Computed values

[transition-state theory on r2SCAN+rVV10 (no better than guessing on published processes)] clean Ru(0001) surface versus an a-SiO2 surface with 4.1 OH groups per nm², initial uptake of (1-ethyl-1,4-cyclohexadiene)(ethylbenzene)ruthenium with no inhibitor, precursor gas at 10 Pa (remark: this method missed its lab check on sticking probabilities; first steps on ideal surfaces, not a film's selectivity; one patch of a glass that a learned potential made; the limits are for a further step that takes 1 s or no time; the reference surface relaxed to a lower form; the slab has a lower form; this approach missed its lab check on selectivity; uptake on Ru(0001) may be too high; uptake on SiO2 is rough): lower limit of log_10[R_uptake(Ru(0001))/R_uptake(SiO2)] at 150 °C = 0.0, lower limit of log_10[R_uptake(Ru(0001))/R_uptake(SiO2)] at 250 °C = 0.2, lower limit of log_10[R_uptake(Ru(0001))/R_uptake(SiO2)] at 350 °C = 0.9, upper limit of the log10 uptake-rate ratio Ru(0001)/SiO2 at 150 °C = 4.4, upper limit of the log10 uptake-rate ratio Ru(0001)/SiO2 at 250 °C = 7.4, upper limit of the log10 uptake-rate ratio Ru(0001)/SiO2 at 350 °C = 8.5